1. zinc-blende GaAs [F-43m], gallium-site platinum, charge -2, spin 1/2, about Cs symmetry, nucleus: As with 4 Ga at 2.45 to 2.48 Å, 6.26 Å from the atom with the most spin, mean of 2 alike: r2SCAN on HSE06 geometries ⁷⁵As NQCC -10.7 MHz, spin density integrated over the atom's Voronoi cell 0.024 electrons